Calculated properties

crystal, space group, system, experiment, method, remark, formation energy per atom [eV/atom]
LiAuSn, "P6_3/mmc, No. 194", -, -, MACE-MPA-0 (machine-learned potential), -, -0.44
ordered MgSn0.5Ge0.5O3, "R3, No. 146", -, -, RPBE, doubtful: it includes the strain energy of another functional's geometry, -1.87
Nb2Si3C5, R3m, -, -, PET-OMat-S (machine-learned potential), -, 0.00
ordered Ga1.5Al0.5NP, "Cm, No. 8", -, -, WC, -, -0.39
VSnHfSe6, "P3m1, No. 156", -, -, LDA, doubtful: it includes the strain energy of another functional's geometry, -0.71
AsGaSe2Te, "Cm, No. 8", -, -, optB88-vdW, -, -0.24
AgIn2N, P4/mmm, -, -, PET-OMat-S (machine-learned potential), -, 0.68
Ge2ScGaTe5, P3m1, -, -, PET-MAD-S 1.6 (machine-learned potential), doubtful: it includes the strain energy of another functional's geometry, -0.47
Cu2Ga2HfSnO8, "Imm2, No. 44", -, -, PBEsol, -, -1.69
HfSi7C8, "P3m1, No. 156", -, -, PBEsol, doubtful: it includes the strain energy of another functional's geometry, -0.18
ordered Ga0.5Al0.25In0.25As0.25Sb0.75, "Cm, No. 8", -, -, LDA, -, -0.15
η2-AlCu, -, initial symmetry P-1, formation enthalpy -9.8 kcal/mol (298 K), PBEsol, -, -0.23
tantalum pentoxide, "Cmmm, No. 65", -, Ta2O5 (phase not stated): formation enthalpy -2090 kJ/mol (298 K), LDA, -, -3.19
CsInMo2O8, P-3m1, -, -, SCAN, -, -2.19
Li2Cr2CS, "P4mm, No. 99", -, -, PBEsol, -, -0.28
TiCrPt4, "P6_3/mmc, No. 194", -, -, PBE, -, -0.24